{"formula": "monoclinic ZrO2", "sg": "P21/c", "case": "Ru on Zr's site, net spin 0 μB at charge -2 and 1 μB at charge -3", "xc": "DD-r2SCAN", "remark": "a lower electronic state was found; one charge is never the lowest (negative U); such values missed their lab check", "vertical photoionization energy for electron emission from charge state -3 [eV]": 3.09}